Calculated properties

compound & space group & system & theory & Mn site moment, m(Mn) [Bohr magnetons] \\
\hline
Rh & Fm-3m & solute Mn on the (111) surface, unreconstructed, with the B step (close-packed, with a triangular microfacet), on the vicinal (332) surface with terraces 12.3 Å wide, one Mn per 8.0 Å of step, with Mn in place of a step-edge Rh atom & RPBE on rescaled PBEsol geometries & 3.8 \\
Re & #194 & substitutional Mn & RPBE on r2SCAN geometries & 1.95 \\